Simulation summary

Q: What does r2SCAN+D3(BJ)-ATM give for Mg2PtZn [#194]?
A: The electronic DOS in a window of about ±0.2 eV centered on the Fermi energy is 0.426 states/eV per atom.

Task: estimate the DFT-r2SCAN result for ZrZn2 [#194].
Answer: electronic DOS in a window of about ±0.2 eV centered on the Fermi energy 0.311 states/eV per atom, direction-averaged Drude plasma frequency 3.202 eV, Drude plasma frequency for light polarized in the basal plane 3.310 eV, c-axis unscreened plasma energy 2.974 eV, orientation-averaged ρλ product 23.33 10⁻¹⁶ Ω m² and product of resistivity and electron mean free path in the ab plane 21.19 10⁻¹⁶ Ω m²

Task: estimate the mBEEF result for MgLaPt2Al2 [#164].
Answer: electronic DOS in a window of about ±0.2 eV centered on the Fermi energy 0.552 states/eV per atom

Task: estimate the DFT-HSE06 result for Zn2Cu [P4/nmm].
Answer: electronic DOS in a window of about ±0.2 eV centered on the Fermi energy 0.176 states/eV per atom

Q: What does DFT (LDA) give for MoW7 [#123] (remark: doubtful)?
A: The electronic DOS in a window of about ±0.2 eV centered on the Fermi energy is 0.532 states/eV per atom.

Q: What does AM05 give for NiCoGe2Si2 [#160]?
A: The electronic DOS in a window of about ±0.2 eV centered on the Fermi energy is 0.219 states/eV per atom.

Q: What does MS2 give for TaNbW2 [#44]?
A: The electronic DOS in a window of about ±0.2 eV centered on the Fermi energy is 0.636 states/eV per atom and the avg. Fermi velocity vF is 6.132 10⁵ m/s.

Task: estimate the DFT (LDA) result for HfRuC [#189].
Answer: electronic DOS in a window of about ±0.2 eV centered on the Fermi energy 0.519 states/eV per atom

Q: What does TPSS give for TiWVC3 [#156] (+1% (10-10) biaxial strain)?
A: The electronic DOS in a window of about ±0.2 eV centered on the Fermi energy is 0.490 states/eV per atom.

Q: What does AM05 give for MgHfZnGa [#47]?
A: The electronic DOS in a window of about ±0.2 eV centered on the Fermi energy is 0.337 states/eV per atom and the avg. Fermi velocity vF is 6.340 10⁵ m/s.

Task: estimate the vdW-DF3-opt1 result for Cu3Sn [#221].
Answer: electronic DOS in a window of about ±0.2 eV centered on the Fermi energy 0.289 states/eV per atom and avg. Fermi velocity vF 10.82 10⁵ m/s

Task: estimate the DFT-HSE06 result for Nb3Mo5 [#69].
Answer: electronic DOS in a window of about ±0.2 eV centered on the Fermi energy 0.378 states/eV per atom

Q: What does r2SCAN+D3(BJ) give for Ir4Tl4AlB [#12]?
A: The electronic DOS in a window of about ±0.2 eV centered on the Fermi energy is 0.347 states/eV per atom.

Q: What does HSE12 give for Y3Sc3AuSi2 [#189]?
A: The electronic DOS in a window of about ±0.2 eV centered on the Fermi energy is 0.939 states/eV per atom.

Task: estimate the rSCAN result for TiO [#189] (-1.6% (10-10) biaxial strain).
Answer: electronic DOS in a window of about ±0.2 eV centered on the Fermi energy 0.112 states/eV per atom

Task: estimate the DFT-HSE06 result for orthorhombic PtSi (+2% strain applied along the [001] axis).
Answer: electronic DOS in a window of about ±0.2 eV centered on the Fermi energy 0.185 states/eV per atom, strain energy 3.343 meV atom⁻¹ and uniaxial stress (+ tensile, − compressive) 3.891 GPa

Q: What does DFT-r2SCAN give for HfTiCu4Al2 [P-6m2]?
A: The electronic DOS in a window of about ±0.2 eV centered on the Fermi energy is 0.347 states/eV per atom.

Task: estimate the DFT-r2SCAN result for YScZn2 [#123].
Answer: electronic DOS in a window of about ±0.2 eV centered on the Fermi energy 0.782 states/eV per atom, avg. Fermi velocity vF 3.124 10⁵ m/s, direction-averaged Drude plasma frequency 3.864 eV, Drude plasma frequency for light polarized in the basal plane 4.339 eV, c-axis unscreened plasma energy 2.672 eV and orientation-averaged ρλ product 13.79 10⁻¹⁶ Ω m²

Task: estimate the revTPSS result for NbVB8 [#12] (at 12 GPa).
Answer: electronic DOS in a window of about ±0.2 eV centered on the Fermi energy 0.289 states/eV per atom

Task: estimate the r2SCAN+rVV10 result for CoPt2NiSi2 [#160].
Answer: electronic DOS in a window of about ±0.2 eV centered on the Fermi energy 0.319 states/eV per atom

Q: What does r2SCAN+SOC give for ScTi2N3 [#164]?
A: The electronic DOS in a window of about ±0.2 eV centered on the Fermi energy is 0.320 states/eV per atom.

Q: What does DFT-PBEsol give for HfTaNbMo3 [#35]?
A: The electronic DOS in a window of about ±0.2 eV centered on the Fermi energy is 0.899 states/eV per atom, the VRH shear modulus G is 64.48 GPa, the Hill-averaged Young's modulus is 175.5 GPa, the direction-averaged Drude plasma frequency is 7.127 eV, the orientation-averaged ρλ product is 6.449 10⁻¹⁶ Ω m² and the ν_VRH is 0.361.

Q: What does v2-sregTM give for MnAl2 [#123]?
A: The electronic DOS in a window of about ±0.2 eV centered on the Fermi energy is 0.464 states/eV per atom, the avg. Fermi velocity vF is 4.602 10⁵ m/s, the spin polarisation near the Fermi level is -22.77 % and the max. atomic spin moment ms is 1.778 Bohr magnetons.

Task: estimate the DFT-r2SCAN result for BaMg2In2 [#139] (cell parameters taken from BaMg2Au2).
Answer: electronic DOS in a window of about ±0.2 eV centered on the Fermi energy 0.572 states/eV per atom

Task: estimate the DFT-r2SCAN result for VTiWSi6 [P2] (on the lattice of ZrTiWSi6).
Answer: electronic DOS in a window of about ±0.2 eV centered on the Fermi energy 0.394 states/eV per atom

Q: What does DFT (LDA) give for LaHf2Zn [#123]?
A: The electronic DOS in a window of about ±0.2 eV centered on the Fermi energy is 0.769 states/eV per atom and the avg. Fermi velocity vF is 3.167 10⁵ m/s.

Q: What does HSE03 give for Sc3NiAu2 [#123]?
A: The electronic DOS in a window of about ±0.2 eV centered on the Fermi energy is 0.563 states/eV per atom.

Q: What does DFT (LDA) give for AgInSe [Cmcm]?
A: The electronic DOS in a window of about ±0.2 eV centered on the Fermi energy is 0.303 states/eV per atom.

Q: What does DFT-r2SCAN give for In2HgTe2 [#11]?
A: The electronic DOS in a window of about ±0.2 eV centered on the Fermi energy is 0.352 states/eV per atom, the VRH shear modulus G is 6.43 GPa, the Hill-averaged Young's modulus is 18.13 GPa, the ν_VRH is 0.409, the isotropic aggregate VP is 2.391 km/s and the transverse wave speed cT in a polycrystalline solid is 0.938 km/s.

Task: estimate the AM05 result for SnY3C [#221].
Answer: electronic DOS in a window of about ±0.2 eV centered on the Fermi energy 0.428 states/eV per atom

Task: estimate the WC result for Zr2RuN3 [#164] (cell parameters taken from Zr2NbN3).
Answer: electronic DOS in a window of about ±0.2 eV centered on the Fermi energy 0.379 states/eV per atom

Task: estimate the optB88-vdW result for LaAu5 [#123].
Answer: electronic DOS in a window of about ±0.2 eV centered on the Fermi energy 0.365 states/eV per atom